DFT results

a-SiO2 slab with a surface OH concentration of 4.1 per nm², reaction O-H* + SiI4 → O-SiI3* + HI (first ligand exchange), 1.45 nm² cell; transition-state theory on HSE06-D3(BJ)//r²SCAN+rVV10 (remark: r2SCAN+rVV10 missed its lab check on barriers; one patch of a glass that a learned potential made); log10 of the rate of crossing the barrier in s⁻¹ (from the gas at 1 Torr, per free site, 200 °C) -4.0; log10 of the rate of crossing the barrier in s⁻¹ (from the gas at 1 Torr, per free site, 300 °C) -3.4; log10 of the rate of crossing the barrier in s⁻¹ (from the gas at 1 Torr, per free site, 400 °C) -3.0; log10 of the rate constant of crossing the barrier in s⁻¹ (from the adsorbed state, 100 °C) -6.8; log10 of the rate constant of crossing the barrier in s⁻¹ (from the adsorbed state, 200 °C) -2.9; log10 of the rate constant of crossing the barrier in s⁻¹ (from the adsorbed state, 300 °C) -0.3